Computed values

Task: estimate the AM05 result for CaMg₂Hf₉N₃ (#164).
Answer: D(E) averaged from about 0.4 eV below to about 0.4 eV above EF 0.611 states/eV per atom